Calculated properties

SiH2Cl2 + AlI3 → SiHCl2I + AlHI2 (gas-phase ligand exchange) by ωB97M-V//ωB97X-D3(BJ) (remark: not checked against measurements) -> reaction enthalpy at 298 K 62.3 kJ/mol, Gibbs energy of reaction at 100 °C and 1 bar 55.9 kJ/mol, Gibbs energy of reaction at 200 °C and 1 bar 53.8 kJ/mol, Gibbs energy of reaction at 300 °C and 1 bar 51.4 kJ/mol, Gibbs energy of reaction at 400 °C and 1 bar 49.0 kJ/mol